Simulation summary

1. anatase TiO2, Ti monovacancy (V_{Ti}), q = 0, S = 1, approximate C1 symmetry: HSE06 (remark: the state is in doubt) spin population summed over all O atoms 2.00 electrons, spin population summed over all Ti atoms 0.00 electrons
2. zircon (ZrSiO4), O monovacancy (V_{O}), q = -1, S = 1/2, approximate Cs symmetry: r2SCAN on HSE06 geometries spin population summed over all O atoms 0.22 electrons, spin population summed over all Si atoms 0.06 electrons, spin population summed over all Zr atoms 0.72 electrons
3. alpha-quartz SiO2 [P3_221, trigonal], O interstitial (O_{i}), -1 charge state, S = 1/2, symmetry close to C1: PBEsol on HSE06 geometries spin population summed over all O atoms 1.01 electrons, spin population summed over all Si atoms -0.01 electrons
4. wurtzite ZnO [P6_3mc, hexagonal], Ru at the Zn position (Ru_{Zn}), q = +1, S = 5/2, approximately C_3v symmetry: DD-PBE0 on HSE06 geometries spin population summed over all O atoms 1.14 electrons, spin population summed over all Ru atoms 3.77 electrons, spin population summed over all Zn atoms 0.09 electrons
5. tetragonal rutile SnO2, Sn monovacancy (V_{Sn}), -1 charge state, S = 1/2, symmetry close to C1: PBEsol on HSE06 geometries (remark: the state is in doubt) spin population summed over all O atoms 1.00 electrons, spin population summed over all Sn atoms -0.01 electrons
6. tetragonal TiSrO3, vacancy–vacancy defect pair (V_{O}–V_{Sr}), +1 charge state, total spin 1/2, on the oxygen site whose 4 Sr and 2 Ti neighbors are on average 2.49 Å away, approximate point group C1: PBEsol on HSE06 geometries (remark: this charge is never the stable one; some of the distortion may be the host's own) spin population summed over all O atoms 1.06 electrons, spin population summed over all Sr atoms -0.01 electrons, spin population summed over all Ti atoms -0.05 electrons
7. monoclinic ZrO2 [P21/c], Si on Zr's site, charge +1, spin 1/2, about C1 symmetry: HSE06 spin population summed over all O atoms 1.03 electrons, spin population summed over all Si atoms 0.00 electrons, spin population summed over all Zr atoms -0.03 electrons
8. C-type Y2O3, Y monovacancy (V_{Y}), charge state 0, total spin 1/2, Y site with CN = 6 (avg. Y–O 2.28 Å), point group ≈ C2: DD-PBE0 on HSE06 geometries spin population summed over all O atoms 1.00 electrons, spin population summed over all Y atoms 0.00 electrons
9. c-Si, Pt–O defect pair (Pt_{Si}–O_{i}), q = +1, S = 1/2, approximate Cs symmetry: HSE06 (remark: probably depends on the cell's size) spin population summed over all O atoms 0.01 electrons, spin population summed over all Pt atoms 0.16 electrons, spin population summed over all Si atoms 0.83 electrons